| crystal | symmetry | case | functional | remark | result |
|---|---|---|---|---|---|
| clean Pt(111) surface | - | surface Pt atom (bonded to 9 Pt, and to C and O of the adsorbate; 0.4 Å above the adsorbate-free surface's top heavy atom) beside the adsorbed product of the step OMe* → O* + CH3* (earlier: OMe is adsorbed alone), adsorption density 0.94 nm⁻² | r2SCAN ΔSCF on r2SCAN+rVV10 geometries | the program warned about the relaxation's electronic state; the product may have lower forms | core-level Pt 4f7/2 binding energy (from the Fermi level, calibrated to one measured line) 71.78 eV; core-level Pt 4f7/2 binding-energy shift (relative to the substrate's own line) 0.72 eV; initial-state part of the Pt 4f7/2 shift (relative to the substrate's own line) 0.34 eV; final-state (screening) part of the Pt 4f7/2 shift (relative to the substrate's own line) 0.38 eV |
| indium zinc oxide (amorphous, 5 In per 1 Zn) | - | O atom (bonded to 4 In; 2.87 Å from the defect) at an O vacancy (charge +2; the missing O was bonded to 3 In; nearest metals In at 2.3 Å, In at 2.5 Å, In at 2.8 Å, In at 3.2 Å and In at 3.2 Å) | HSE06 on r2SCAN geometries | such values missed their lab check; a learned potential made the glass | quadrupole coupling C_Q of ¹⁷O 2.34 MHz |
| CH3NC(CH)N adsorbed on θ-CuAl2(101) (Al/Cu-terminated) | - | - | RPBE//rev-vdW-DF2 | the same calculation in rev-vdW-DF2 missed its lab check | formation energy (against CH4(g), NH3(g) and H2(g)) 4.54 eV |
| gas-phase dissociation GaF3(NHMe2) → GaF3 + HNMe2 | - | - | CCSD(T)//ωB97X-D3(BJ) | not checked against measurements | bond dissociation energy at 0 K 1.90 eV |
| rearranged form of bare β-Si3N4(0001) | - | one impact of a neutral 5 eV Cl atom, incident along the normal, on a line that passes 1.78 Å from N 0.8 Å below the top and 0.46 Å from Si 1.9 Å below the top, slab at 0 K | PBEsol molecular dynamics | not checked against measurements; one trajectory, not a mean | relaxed depth of the Cl that stays (below the host's highest atom, negative above it) -1.2 Å; number of the slab's bonds left broken (between the atoms that remain, after relaxing) 0.00 |
| amorphous HfO2 with 6.7 OH per nm² | - | surface Hf atom (bonded to 6 O, and to Cl of the adsorbate; 3.1 Å below the adsorbate-free surface's top heavy atom) beside intact adsorbed GeCl4, coverage 0.84 per nm² | r2SCAN ΔSCF on r2SCAN+rVV10 geometries | its lab check passed, but had no case like this; one small patch, and a learned potential made the glass; at best metastable, as a reacted form is lower; less sure for a transition metal in a compound | core-level Hf 4f7/2 binding-energy shift (relative to the substrate's own line) 0.56 eV; initial-state part of the Hf 4f7/2 shift (relative to the substrate's own line) 0.52 eV; final-state (screening) part of the Hf 4f7/2 shift (relative to the substrate's own line) 0.04 eV |
| carborundum (SiC) | P6_3mc, #186 | primary knock-on carbon atom, polytype 4H, site: one of the inequivalent positions, coordination: 4 Si, cell: 192 atoms at 0 K, recoil direction: [0.45 0.55 -1 0.12], angle to bonded-neighbor direction: 26°, impact parameter: 0.8 Å to C lying 3.0 Å ahead, recoil energy: 51.4 eV, one run | r2SCAN molecular dynamics | - | number of atoms left out of place (interstitial, shifted or on another element's site) 3; number of atoms that took a like atom's site 0.00; final distance of the struck atom from its site 2.5 Å |
| amorphous In-Ga oxide (In:Ga = 2:1) | - | O atom (bonded to 3 In and 1 Ga; 3.45 Å from the defect) at an O vacancy (charge +2; the missing O was bonded to 4 In; nearest metals In at 2.1 Å, In at 2.2 Å, In at 2.4 Å, In at 2.7 Å and In at 3.2 Å) | LAK on r2SCAN geometries | such values missed their lab check; a learned potential made the glass; the sign means little, as η is near 1 | quadrupole coupling C_Q of ¹⁷O 1.19 MHz |